Simulation summary

Pd3Sn2 in Ibam by r2SCAN → CIELAB lightness L* 81, colour parameter a* 0.00, CIELAB yellow-blue coordinate b* 2, chroma C* 2